Pd segregated at the Σ9 (114)[11̄0] symmetric tilt grain boundary in fcc Cu, 1 solute atom per 1.08 nm² / DFT-PBEsol (remark: the same calculation in r2SCAN missed its lab check) / segregation energy at the preferred site with respect to the substitutional position in bulk Cu (negative = exothermic): -0.32 eV